First-principles data

* bare β-Mo2N(001), MoCl5 adsorbed, 1.44 nm² cell: optB88-vdW//r²SCAN+rVV10 (remark: not checked against measurements; its electronic state is in doubt; r2SCAN+rVV10's magnetism here may be an artefact; the slab has a lower form) molecular adsorption energy (negative if bound) -6.42 eV
* pristine Ru(0001), Co(CO)3(NO) adsorbed on a full inhibitor layer of (dimethylamino)trimethylsilane (bound by SiMe3(NMe2) → SiC5H14N* + ½ H2; 1.9 per nm²), less one molecule per cell,, supercell area of 1.57 nm²: r²SCAN+rVV10 (remark: not checked against measurements) molecular adsorption energy (negative if bound) -3.84 eV
* amorphous Al2O3 with 7.2 OH per nm², Mo(CO)6 adsorbed on a full inhibitor layer of trimethoxy(phenyl)silane (bound by SiPh(OMe)3 + H* → SiC8H11O2* + CH4O; 1.8 per nm²), less one molecule per cell,, 1.11 nm² cell: rev-vdW-DF2//r²SCAN+rVV10 (remark: not checked against measurements; one patch of a glass that a learned potential made; the slab has a lower form) molecular adsorption energy (negative if bound) -0.65 eV
* pristine Cu(111), tris(tert-butoxy)(hydroxy)silane adsorbed on a full inhibitor layer of butanethiol (bound by BuSH → C4H9S* + ½ H2; 6.1 per nm²), supercell area of 1.48 nm²: optB88-vdW//r²SCAN+rVV10 (remark: not checked against measurements) molecular adsorption energy (negative if bound) -0.82 eV
* pristine W(110), tetrakis(dimethylamido)hafnium adsorbed on a full inhibitor layer of CF3C2H4SH (bound by CF3C2H4SH → C3H4SF3* + ½ H2; 6.1 per nm²), supercell area of 1.48 nm²: rev-vdW-DF2//r²SCAN+rVV10 (remark: not checked against measurements) molecular adsorption energy (negative if bound) -0.51 eV
* TiN(100) (clean surface), dicarbonyl(cyclopentadienyl)(ethyl)ruthenium adsorbed on a full inhibitor layer of acetylacetone (enol) (bound by Hacac → C5H7O2* + ½ H2; 3.4 per nm²), supercell area of 1.78 nm²: r²SCAN+rVV10 (remark: not checked against measurements; its electronic state is in doubt) molecular adsorption energy (negative if bound) -0.54 eV
* wurtzite ZnO(0001) surface hydroxylated with 5.6 OH/nm² at bridging sites, HfCl4 adsorbed on a full inhibitor layer of butanethiol (bound by BuSH + OH* → C4H9S* + H2O; 5.5 per nm²), less one molecule per cell,, supercell area of 1.44 nm²: rev-vdW-DF2//r²SCAN+rVV10 (remark: not checked against measurements; includes a rearrangement of the surface; the polar slab has an unscreened field) molecular adsorption energy (negative if bound) -0.36 eV
* native cobalt oxide, modelled as wurtzite CoO(0001) with 5.7 bridging OH/nm², tetrakis(dimethylamido)hafnium adsorbed on a full inhibitor layer of bis(dimethylamino)dimethylsilane (bound by SiMe2(NMe2)2 + H* → SiC4H12N* + C2H7N; 2.8 per nm²), less one molecule per cell,, supercell area of 1.40 nm²: rev-vdW-DF2//r²SCAN+rVV10 (remark: not checked against measurements; this method nearly closes the oxide's gap) molecular adsorption energy (negative if bound) -0.71 eV
* a-SiO<sub>2</sub> (4.1 OH/nm²), bis(N,N'-diisopropylacetamidinato)cobalt adsorbed on a full inhibitor layer of (dimethylamino)trimethylsilane (bound by SiMe3(NMe2) + H* → SiC3H9* + C2H7N; 2.8 per nm²), supercell area of 1.45 nm²: ωB97M-V//r²SCAN+rVV10 (remark: not checked against measurements; one patch of a glass that a learned potential made; the slab has a lower form) molecular adsorption energy (negative if bound) -0.96 eV
* hydroxylated m-HfO<sub>2</sub>(-111) (2.3 terminal OH/nm², 2.3 bridging OH/nm²), tetrakis(dimethylamido)hafnium adsorbed on a full inhibitor layer of (dimethylamino)trimethylsilane (bound by SiMe3(NMe2) + H* → SiC3H9* + C2H7N; 3.1 per nm²), supercell area of 1.31 nm²: HSE06-D3(BJ)//r²SCAN+rVV10 (remark: not checked against measurements) molecular adsorption energy (negative if bound) -0.75 eV
* a-InGaZnO<sub>4</sub> (6.9 OH/nm²), MoOCl4 adsorbed, supercell area of 1.16 nm²: HSE06-D3(BJ)//r²SCAN+rVV10 (remark: not checked against measurements; includes a rearrangement of the surface; one patch of a glass that a learned potential made; the adsorbed molecule has a nearly broken bond; the slab has a lower form) molecular adsorption energy (negative if bound) -2.76 eV
* bare cubic TaN(100), distorted, HfCl4 adsorbed, 1.54 nm² cell: rev-vdW-DF2//r²SCAN+rVV10 (remark: not checked against measurements; its electronic state is in doubt; the ideal slab's distortion is peculiar to this cell) molecular adsorption energy (negative if bound) -3.62 eV